Calculated properties

Li2V3F8 (R-3m)
functional: r2SCAN+rVV10
volumetric mass density: 3.51 g/cm3
formation energy with respect to competing phases: 65 meV/atom
cohesion energy: 4.97 eV atom⁻¹